Relaxed structures from a DFT study of the etch step (*O)SiF3 + HF(g) + HF(g) → *OH + HF(g) + SiF4(g) (HF breaking the last Si-O back bond, with a second HF as the proton's relay; once the site has reacted with 2 HF) on α-cristobalite SiO2(101) with 4.9 NH2 per nm²

They can include metastable forms, forms that only their symmetry keeps from distorting, and reference structures, such as a clean host or a free molecule. Many lattices were held, and may come from another functional. Learned potentials proposed many of the starting structures, and made any amorphous part.

A slab (5 F, 26 H, 7 N, 56 O and 32 Si atoms), relaxed in r2SCAN+rVV10 with the first 40 atoms held:
126
Lattice="12.8567 0 0 -2.0524 12.6918 0 0 0 27.5" pbc="T T F"
H 7.08 2.814 6
H 3.353 5.987 6
H -0.375 9.16 6
H 8.755 12.333 6
H 1.73 0.184 6.474
H 10.859 3.357 6.474
H 7.132 6.53 6.474
H 3.405 9.703 6.474
O 5.86 1.102 7.332
O 2.133 4.275 7.332
O 11.262 7.448 7.332
O 7.535 10.621 7.332
Si 6.589 2.542 7.355
Si 2.862 5.715 7.355
Si -0.866 8.888 7.355
Si 8.264 12.061 7.355
Si 2.254 0.295 7.843
O 9.267 0.518 7.773
Si 11.383 3.467 7.843
O 5.539 3.691 7.773
Si 7.656 6.64 7.843
O 1.812 6.864 7.773
Si 3.929 9.813 7.843
O 10.941 10.037 7.773
O 0 2.816 7.898
O 9.129 5.989 7.898
O 5.402 9.162 7.898
O 1.675 12.335 7.898
Si 5.232 0.017 8.345
O 2.383 1.84 8.29
Si 1.505 3.19 8.345
O 11.512 5.013 8.29
Si 10.634 6.363 8.345
O 7.785 8.186 8.29
Si 6.907 9.536 8.345
O 4.058 11.358 8.29
O 7.806 2.577 8.414
O 4.078 5.75 8.414
O 0.351 8.923 8.414
O 9.481 12.096 8.414
Si 9.098 1.716 8.852
O 10.409 2.667 8.87
Si 5.377 4.892 8.853
O 6.684 5.841 8.868
Si 1.65 8.067 8.852
O 2.957 9.016 8.866
Si 10.781 11.239 8.853
O -0.774 12.197 8.867
O 5.287 0.67 9.811
O 1.56 3.866 9.809
O 10.662 6.993 9.828
O 6.919 10.174 9.826
O 8.875 1.141 10.355
O 5.168 4.318 10.357
O 1.438 7.505 10.353
O 10.602 10.676 10.359
O 1.897 11.62 11.249
Si 4.674 0.377 11.265
O 0.233 2.186 11.287
Si 0.939 3.634 11.269
Si 10.064 6.789 11.309
O 5.741 8.334 11.297
Si 6.319 9.853 11.294
O 9.28 5.372 11.364
O 3.519 1.512 11.542
O -0.097 4.804 11.633
O 9.056 8.001 11.645
O 5.066 10.774 11.701
Si 9.526 1.334 11.816
O 11.014 0.721 11.851
Si 5.742 4.419 11.868
O 3.508 7.032 11.928
Si 2.03 7.672 11.853
Si -1.704 10.855 11.871
H 5.076 11.729 11.867
O 7.229 3.815 11.966
O -0.233 10.213 12.037
O 5.879 0.518 12.307
Si 12.508 1.102 12.338
O 9.6 2.879 12.277
O 2.128 9.216 12.315
O -1.563 12.415 12.292
O 2.154 3.653 12.358
Si 8.735 4.251 12.399
O 5.786 5.931 12.42
O 11.28 6.814 12.377
Si 5.034 7.367 12.385
O 7.541 10.014 12.35
Si 1.303 10.61 12.366
Si 3.408 2.686 12.625
O 4.751 3.534 12.824
Si -0.281 5.937 12.794
Si 8.833 9.135 12.795
O 8.664 0.465 12.898
O 1.048 6.86 12.863
O 10.144 10.091 12.877
H 5.811 0.481 13.313
N -0.155 1.78 13.903
N 5.219 8.081 13.923
N 1.387 11.43 13.876
H 3.098 0.786 14.016
H -0.41 2.761 14.021
N 8.937 4.868 13.973
H 4.999 9.067 14.008
H 8.745 5.856 14.123
N 2.992 1.816 14.155
H 2.314 11.666 14.24
N -0.536 5.171 14.296
N 8.57 8.392 14.305
H 1.987 1.953 14.358
Si 6.821 12.602 14.379
H 7.587 8.27 14.539
H 11.342 5.062 14.551
H 0.849 11.014 14.628
F 8.335 12.216 14.631
H 12.319 1.241 14.672
H 4.868 7.582 14.729
F 5.973 11.318 14.66
F 5.735 0.33 14.769
H 8.586 4.324 14.751
H 3.612 2.051 14.983
H 0.01 5.474 15.089
H 9.082 8.742 15.102
F 8.549 1.015 15.446
H 5.315 1.258 15.476
F 4.817 2.044 15.988

A slab (3 F, 24 H, 7 N, 56 O and 32 Si atoms), relaxed in r2SCAN+rVV10 with the first 40 atoms held:
122
Lattice="12.8567 0 0 -2.0524 12.6918 0 0 0 27.5" pbc="T T F"
H 7.08 2.814 6
H 3.353 5.987 6
H -0.375 9.16 6
H 8.755 12.333 6
H 1.73 0.184 6.474
H 10.859 3.357 6.474
H 7.132 6.53 6.474
H 3.405 9.703 6.474
O 5.86 1.102 7.332
O 2.133 4.275 7.332
O 11.262 7.448 7.332
O 7.535 10.621 7.332
Si 6.589 2.542 7.355
Si 2.862 5.715 7.355
Si -0.866 8.888 7.355
Si 8.264 12.061 7.355
Si 2.254 0.295 7.843
O 9.267 0.518 7.773
Si 11.383 3.467 7.843
O 5.539 3.691 7.773
Si 7.656 6.64 7.843
O 1.812 6.864 7.773
Si 3.929 9.813 7.843
O 10.941 10.037 7.773
O 0 2.816 7.898
O 9.129 5.989 7.898
O 5.402 9.162 7.898
O 1.675 12.335 7.898
Si 5.232 0.017 8.345
O 2.383 1.84 8.29
Si 1.505 3.19 8.345
O 11.512 5.013 8.29
Si 10.634 6.363 8.345
O 7.785 8.186 8.29
Si 6.907 9.536 8.345
O 4.058 11.358 8.29
O 7.806 2.577 8.414
O 4.078 5.75 8.414
O 0.351 8.923 8.414
O 9.481 12.096 8.414
Si 9.1 1.72 8.842
Si 5.379 4.896 8.844
Si 1.648 8.063 8.848
O 10.408 2.669 8.871
O 6.684 5.846 8.866
O 2.953 9.017 8.867
Si 10.779 11.237 8.853
O -0.774 12.192 8.866
O 1.563 3.839 9.823
O 10.661 7.004 9.823
O 6.934 10.183 9.822
O 5.286 0.613 9.851
O 8.862 1.14 10.337
O 5.186 4.32 10.339
O 1.434 7.457 10.329
O 10.581 10.663 10.351
Si 4.578 0.399 11.283
O 0.242 2.173 11.324
Si 0.972 3.611 11.304
O 9.29 5.356 11.334
Si 10.066 6.779 11.302
O 5.658 8.39 11.255
Si 6.301 9.878 11.276
O 1.791 11.65 11.279
O 3.506 1.598 11.529
O -0.077 4.79 11.642
O 9.038 7.976 11.647
O 5.083 10.858 11.668
O 11.02 0.681 11.788
Si 9.554 1.329 11.774
Si 5.761 4.459 11.842
Si 2.026 7.641 11.823
O 3.5 6.989 11.925
Si -1.728 10.829 11.866
H 5.202 11.791 11.882
O 7.237 3.817 11.959
O -0.275 10.138 12.018
O 2.142 9.203 12.21
Si 12.5 1.075 12.347
O 9.612 2.865 12.259
O 5.859 5.992 12.342
Si 5.022 7.377 12.343
Si 1.256 10.555 12.346
O -1.574 12.381 12.293
O 2.159 3.653 12.411
Si 8.751 4.241 12.374
O 11.276 6.797 12.372
O 7.501 9.981 12.365
O 5.699 0.478 12.472
Si 3.44 2.706 12.718
O 8.656 0.46 12.839
O 4.755 3.648 12.809
Si -0.277 5.926 12.791
Si 8.808 9.11 12.792
O 1.04 6.874 12.86
O 10.106 10.079 12.874
H 5.365 0.924 13.268
N 12.554 1.713 13.911
N 8.967 4.861 13.947
N 5.199 8.089 13.889
N 1.327 11.236 13.912
H 4.945 9.068 13.962
H -0.399 2.711 14.071
H 8.76 5.845 14.102
H 2.835 1.032 14.249
N 3.466 1.824 14.177
H 2.236 11.54 14.237
N -0.534 5.19 14.306
N 8.547 8.364 14.305
Si 6.674 12.662 14.344
H 7.564 8.24 14.534
H 11.346 5.077 14.562
H 0.858 10.727 14.65
F 5.618 11.536 14.629
H 12.256 1.169 14.706
H 8.643 4.308 14.729
H 4.821 7.585 14.681
F 8.091 12.117 14.755
H 3.506 2.325 15.053
H 0.021 5.487 15.095
H 9.055 8.723 15.1
F 8.402 1.158 15.33

A slab (5 F, 26 H, 7 N, 56 O and 32 Si atoms), relaxed in r2SCAN+rVV10 with the first 40 atoms held:
126
Lattice="12.8567 0 0 -2.0524 12.6918 0 0 0 27.5" pbc="T T F"
H 7.08 2.814 6
H 3.353 5.987 6
H -0.375 9.16 6
H 8.755 12.333 6
H 1.73 0.184 6.474
H 10.859 3.357 6.474
H 7.132 6.53 6.474
H 3.405 9.703 6.474
O 5.86 1.102 7.332
O 2.133 4.275 7.332
O 11.262 7.448 7.332
O 7.535 10.621 7.332
Si 6.589 2.542 7.355
Si 2.862 5.715 7.355
Si -0.866 8.888 7.355
Si 8.264 12.061 7.355
Si 2.254 0.295 7.843
O 9.267 0.518 7.773
Si 11.383 3.467 7.843
O 5.539 3.691 7.773
Si 7.656 6.64 7.843
O 1.812 6.864 7.773
Si 3.929 9.813 7.843
O 10.941 10.037 7.773
O 0 2.816 7.898
O 9.129 5.989 7.898
O 5.402 9.162 7.898
O 1.675 12.335 7.898
Si 5.232 0.017 8.345
O 2.383 1.84 8.29
Si 1.505 3.19 8.345
O 11.512 5.013 8.29
Si 10.634 6.363 8.345
O 7.785 8.186 8.29
Si 6.907 9.536 8.345
O 4.058 11.358 8.29
O 7.806 2.577 8.414
O 4.078 5.75 8.414
O 0.351 8.923 8.414
O 9.481 12.096 8.414
Si 9.102 1.718 8.85
Si 5.378 4.895 8.848
O 10.409 2.671 8.87
O 6.685 5.842 8.868
Si 1.649 8.064 8.85
O 2.955 9.017 8.866
Si 10.779 11.236 8.851
O -0.776 12.196 8.867
O 5.242 0.648 9.832
O 1.558 3.874 9.804
O 10.667 7.001 9.824
O 6.928 10.183 9.821
O 5.183 4.317 10.35
O 1.442 7.469 10.338
O 10.587 10.651 10.344
O 8.908 1.142 10.354
Si 4.662 0.37 11.309
O 0.278 2.177 11.3
Si 0.948 3.641 11.267
Si 10.079 6.8 11.309
O 5.721 8.36 11.273
Si 6.315 9.872 11.286
O 1.863 11.631 11.332
O 9.307 5.377 11.365
O -0.114 4.788 11.632
O 9.062 8.004 11.646
O 3.536 1.518 11.664
O 5.066 10.799 11.678
Si 9.571 1.34 11.808
Si 5.788 4.449 11.846
Si 2.046 7.64 11.832
Si -1.691 10.814 11.848
O 11.055 0.723 11.87
O 7.262 3.817 11.943
O 3.525 6.995 11.906
H 5.064 11.745 11.891
O -0.24 10.125 11.984
O -1.519 12.377 12.239
O 5.892 0.489 12.339
Si 12.569 1.067 12.33
O 9.638 2.884 12.271
O 2.174 3.708 12.34
O 2.148 9.186 12.267
Si 8.765 4.252 12.393
O 5.854 5.967 12.373
O 11.299 6.828 12.373
Si 5.043 7.372 12.358
O 7.531 10.012 12.354
Si 1.276 10.551 12.391
Si 3.438 2.771 12.653
O 4.788 3.604 12.821
Si -0.274 5.931 12.789
Si 8.83 9.138 12.794
O 8.689 0.477 12.875
O 1.069 6.834 12.853
O 10.139 10.097 12.874
H 5.691 0.567 13.319
N -0.049 1.697 13.911
N 5.208 8.074 13.904
N 1.279 11.245 13.94
N 8.954 4.857 13.973
H 4.926 9.043 14.002
H -0.313 2.67 14.065
H 8.752 5.843 14.125
H 2.081 1.77 14.309
N 3.067 2.085 14.281
N -0.521 5.165 14.294
N 8.567 8.396 14.305
H 2.112 11.699 14.307
Si 6.702 12.664 14.379
H 3.75 1.301 14.49
H 11.355 5.018 14.524
H 7.587 8.277 14.545
F 5.744 11.448 14.617
H 12.449 1.131 14.672
H 8.591 4.308 14.742
H 4.881 7.543 14.701
H 0.798 10.753 14.68
F 5.199 0.666 14.754
F 8.16 12.221 14.788
H 3.243 2.76 15.03
H -0.027 5.534 15.094
H 9.091 8.733 15.099
F 8.355 1.126 15.369
H 5.361 1.881 15.539
F 5.221 2.743 15.979

A slab (3 F, 24 H, 7 N, 56 O and 32 Si atoms), relaxed in r2SCAN+rVV10 with the first 40 atoms held:
122
Lattice="12.8567 0 0 -2.0524 12.6918 0 0 0 27.5" pbc="T T F"
H 7.08 2.814 6
H 3.353 5.987 6
H -0.375 9.16 6
H 8.755 12.333 6
H 1.73 0.184 6.474
H 10.859 3.357 6.474
H 7.132 6.53 6.474
H 3.405 9.703 6.474
O 5.86 1.102 7.332
O 2.133 4.275 7.332
O 11.262 7.448 7.332
O 7.535 10.621 7.332
Si 6.589 2.542 7.355
Si 2.862 5.715 7.355
Si -0.866 8.888 7.355
Si 8.264 12.061 7.355
Si 2.254 0.295 7.843
O 9.267 0.518 7.773
Si 11.383 3.467 7.843
O 5.539 3.691 7.773
Si 7.656 6.64 7.843
O 1.812 6.864 7.773
Si 3.929 9.813 7.843
O 10.941 10.037 7.773
O 0 2.816 7.898
O 9.129 5.989 7.898
O 5.402 9.162 7.898
O 1.675 12.335 7.898
Si 5.232 0.017 8.345
O 2.383 1.84 8.29
Si 1.505 3.19 8.345
O 11.512 5.013 8.29
Si 10.634 6.363 8.345
O 7.785 8.186 8.29
Si 6.907 9.536 8.345
O 4.058 11.358 8.29
O 7.806 2.577 8.414
O 4.078 5.75 8.414
O 0.351 8.923 8.414
O 9.481 12.096 8.414
Si 9.1 1.719 8.842
Si 5.379 4.896 8.845
Si 1.648 8.063 8.848
O 10.408 2.669 8.871
O 6.684 5.846 8.866
O 2.953 9.017 8.867
Si 10.779 11.238 8.853
O -0.773 12.192 8.867
O 5.286 0.614 9.85
O 1.563 3.842 9.822
O 10.662 7.003 9.823
O 6.935 10.182 9.823
O 8.864 1.138 10.337
O 5.186 4.32 10.34
O 1.434 7.458 10.33
O 10.579 10.666 10.351
Si 4.58 0.4 11.282
O 0.25 2.172 11.322
Si 0.977 3.613 11.304
O 9.291 5.36 11.337
Si 10.068 6.781 11.302
O 5.661 8.388 11.257
Si 6.302 9.877 11.277
O 1.792 11.651 11.278
O 3.51 1.598 11.531
O -0.076 4.788 11.645
O 9.043 7.981 11.645
O 5.082 10.855 11.666
O 11.027 0.684 11.783
Si 9.559 1.329 11.773
Si 5.762 4.458 11.843
Si 2.027 7.642 11.823
O 3.502 6.992 11.926
Si -1.727 10.832 11.864
H 5.195 11.789 11.879
O 7.239 3.818 11.957
O -0.275 10.139 12.014
O 2.141 9.204 12.212
Si 12.506 1.077 12.346
O 9.615 2.866 12.256
O 5.858 5.99 12.345
Si 5.024 7.377 12.345
Si 1.255 10.556 12.344
O -1.568 12.382 12.295
O 2.166 3.657 12.408
Si 8.753 4.241 12.374
O 11.28 6.799 12.371
O 7.5 9.981 12.368
O 5.706 0.475 12.468
Si 3.443 2.705 12.722
O 8.667 0.459 12.842
O 4.76 3.644 12.812
Si -0.275 5.927 12.792
Si 8.81 9.113 12.792
O 1.042 6.875 12.86
O 10.107 10.083 12.873
H 5.386 0.926 13.265
N 12.555 1.721 13.907
N 8.97 4.856 13.949
N 5.199 8.092 13.89
N 1.319 11.237 13.911
H 4.957 9.074 13.962
H -0.378 2.719 14.07
H 8.756 5.839 14.105
H 2.844 1.016 14.238
N 3.458 1.823 14.18
H 2.233 11.51 14.249
N -0.532 5.193 14.309
N 8.558 8.367 14.305
Si 6.7 12.638 14.339
H 11.346 5.07 14.554
H 7.579 8.251 14.554
H 0.826 10.738 14.64
F 5.654 11.498 14.612
H 12.289 1.179 14.714
H 8.648 4.3 14.73
H 4.817 7.593 14.683
F 8.124 12.099 14.733
H 3.472 2.323 15.057
H 0.004 5.517 15.099
H 9.092 8.704 15.093
F 8.422 1.114 15.345
